We ran r2SCAN on the (11-20) surface plane of lithium aluminum sulfide LiAlS<sub>2</sub> (No. 160) (11.3 Å film) (remark: doubtful: it includes the strain energy of another functional's geometry) and found that its E<sub>surf</sub> is 0.39 J m⁻².
When the (110) surface plane of aluminum tantalum oxide AlTaO<sub>4</sub> (No. 12) (10.9 Å film) is calculated with PBE, the E<sub>surf</sub> is 0.86 J m⁻².
We ran SevenNet-0+D3(BJ) (machine-learned potential) on the (11-20) surface of CuPt-ordered Ga2PAs (R3m) (7.8 Å film) and found that its E<sub>surf</sub> is 0.89 J m⁻².
We ran PET-OMAD-S (machine-learned potential) on the (11-20) TlInS<sub>2</sub>-III surface (7.7 Å film) and found that its E<sub>surf</sub> is 0.34 J m⁻².